SnMoTi2(100) surface in P4/mmm, terminated by half a plane of Ti, with MoSn beneath
functional: r2SCAN
vertical relaxation of surface titanium (negative towards the centre of the slab): -0.23 Å

MnFeO(BO3) in Pnma, (010) surface, ending in half a plane of MnFeO(BO3) over MnFeO(BO3)
functional: r²SCAN+U
vertical relaxation of surface manganese (negative towards the centre of the slab): -0.17 Å
vertical relaxation of surface iron (negative towards the centre of the slab): -0.25 Å
vertical relaxation of surface boron (negative towards the centre of the slab): -0.12 Å

Ni4La3P4O2(1114) surface in I4/mmm, P-terminated, with LaNi2P beneath
functional: r2SCAN
vertical relaxation of surface phosphorus (negative towards the centre of the slab): -0.22 Å

UH8C14O6(11-1) surface in C2/m, terminated by H (out of H2C2), with O, H, C, HC2 (out of H2C2) and C beneath
functional: r²SCAN+rVV10
vertical relaxation of surface hydrogen (negative towards the centre of the slab): -0.31 Å

SrZn2P2 in P-3m1, (10-12) surface, ending in P over Zn
functional: r2SCAN
vertical relaxation of surface phosphorus (negative towards the centre of the slab): -0.03 Å

CuAlTeO6 in P42nm, (110) surface, ending in 3 O over Cu2Al2Te2O6
functional: r2SCAN
vertical relaxation of surface oxygen (negative towards the centre of the slab): 0.07 Å

Os2Ba6ON6(10-11) surface in R-3, N-terminated, with Ba and OsN beneath
functional: r2SCAN
vertical relaxation of surface nitrogen (negative towards the centre of the slab): -0.38 Å

SrCu2Se2O6Cl2(100) surface in P21, O-terminated, with SrSeCl beneath
functional: r2SCAN
vertical relaxation of surface oxygen (negative towards the centre of the slab): -0.15 Å

La2CuSbS5 in Ima2, (100) surface, ending in half a plane of LaSbS over 2 S
functional: r2SCAN
vertical relaxation of surface antimony (negative towards the centre of the slab): 0.05 Å
vertical relaxation of surface sulfur (negative towards the centre of the slab): 1.03 Å
vertical relaxation of surface lanthanum (negative towards the centre of the slab): -0.28 Å

Na2PdF4 in P21/c, (001) surface, ending in F over Na
functional: r2SCAN
vertical relaxation of surface fluorine (negative towards the centre of the slab): -0.02 Å

potassium cuprate(III) in Cmcm, (010) face, K-terminated, with 2 O beneath
functional: r2SCAN
vertical relaxation of surface potassium (negative towards the centre of the slab): -0.18 Å

RuCoF6(0001) surface in R-3, terminated by half a plane of Co, with 3 F beneath
functional: r²SCAN+U
vertical relaxation of surface cobalt (negative towards the centre of the slab): -2.05 Å

orthorhombic silicon disulfide(100) surface in Ibam, S-terminated, with Si beneath
functional: r²SCAN+rVV10
vertical relaxation of surface sulfur (negative towards the centre of the slab): 0.06 Å

WO5P(100) surface in Pna21, O-terminated, with P beneath
functional: r²SCAN+U
vertical relaxation of surface oxygen (negative towards the centre of the slab): 0.06 Å

corundum-type indium(III) oxide(01-12) surface in R-3c, O-terminated, with In beneath
functional: r2SCAN
vertical relaxation of surface oxygen (negative towards the centre of the slab): -0.03 Å

MnTa5(110) surface in P4/mmm, MnTa5-terminated, with MnTa5 beneath
functional: r2SCAN
vertical relaxation of surface manganese (negative towards the centre of the slab): -0.30 Å

divanadium phosphide(001) surface in Pnma, V-terminated, with P beneath
functional: r2SCAN
vertical relaxation of surface vanadium (negative towards the centre of the slab): -0.38 Å

CaGaN in P4/nmm, (001) surface, ending in Ca over N
functional: r2SCAN
vertical relaxation of surface calcium (negative towards the centre of the slab): -0.01 Å

CeTl2P2S7(10-2) surface in P21/c, Tl-terminated, with S beneath
functional: r²SCAN+rVV10
vertical relaxation of surface thallium (negative towards the centre of the slab): -0.34 Å

Cu8Sr16O23(010) surface in P-1, terminated by O (out of SrO), with Cu, Sr (out of SrO), O (out of SrO), O, Sr, O, Sr (out of SrO) and Cu beneath
functional: r2SCAN
vertical relaxation of surface oxygen (negative towards the centre of the slab): -0.19 Å

γ-manganese selenide(11-20) surface, MnSe-terminated, with MnSe beneath
functional: r2SCAN
vertical relaxation of surface manganese (negative towards the centre of the slab): -0.59 Å
vertical relaxation of surface selenium (negative towards the centre of the slab): 0.14 Å

trigonal dititanium carbide(10-11) surface in R-3m, Ti-terminated, with C beneath
functional: r2SCAN
vertical relaxation of surface titanium (negative towards the centre of the slab): -0.17 Å

Cs2Ge2Se5(010) surface in C2/c, Se-terminated, with 2 Se beneath
functional: r²SCAN+rVV10
vertical relaxation of surface selenium (negative towards the centre of the slab): 0.03 Å

HgCu2SiSe4(230) surface in Pmn21, terminated by half a plane of Cu4Hg2Si2Se6, with Se beneath
functional: r2SCAN
vertical relaxation of surface mercury (negative towards the centre of the slab): -0.60 Å
vertical relaxation of surface silicon (negative towards the centre of the slab): -0.93 Å
vertical relaxation of surface copper (negative towards the centre of the slab): -0.74 Å

CaNiP2O7 in P-1, (100) surface, ending in O over O
functional: r²SCAN+U
vertical relaxation of surface oxygen (negative towards the centre of the slab): -0.36 Å

VNb3O8(010) surface in Cm, VNb3O8-terminated, with VNb3O8 beneath
functional: r2SCAN
vertical relaxation of surface vanadium (negative towards the centre of the slab): -0.02 Å

AlScGe(010) surface in Cmcm, Sc-terminated, with Ge beneath
functional: r2SCAN
vertical relaxation of surface scandium (negative towards the centre of the slab): -0.28 Å

AlGaAu2Y(100) surface in P4/nmm, AlGaAu2Y-terminated, with AlGaAu2Y beneath
functional: r2SCAN
vertical relaxation of surface yttrium (negative towards the centre of the slab): -0.26 Å
vertical relaxation of surface gallium (negative towards the centre of the slab): 0.19 Å
vertical relaxation of surface aluminum (negative towards the centre of the slab): -0.10 Å

Nb11Ta(100) surface in Immm, Nb11Ta-terminated, with Nb11Ta beneath
functional: r2SCAN
vertical relaxation of surface niobium (negative towards the centre of the slab): -0.10 Å
vertical relaxation of surface tantalum (negative towards the centre of the slab): -0.13 Å

alpha-AgGaO2 in R-3m, (11-20) surface, ending in AgGaO2 over AgGaO2
functional: r2SCAN
vertical relaxation of surface silver (negative towards the centre of the slab): 0.01 Å
vertical relaxation of surface gallium (negative towards the centre of the slab): -0.21 Å
vertical relaxation of surface oxygen (negative towards the centre of the slab): 0.04 Å

gadolinium trihydride(10-11) surface in P63/mmc, Gd-terminated, with 2 H beneath
functional: r2SCAN
vertical relaxation of surface gadolinium (negative towards the centre of the slab): -0.10 Å

Sr2BaO(111) surface in Fd-3m, terminated by half a plane of Sr, with Ba beneath
functional: r²SCAN+rVV10
vertical relaxation of surface strontium (negative towards the centre of the slab): -0.16 Å